Computed values

r²SCAN predicts that Ni2As [Cmc21] (anion: As) has a ΔE_hydrolysis (to AsH3) of 0.48 eV per H₂O.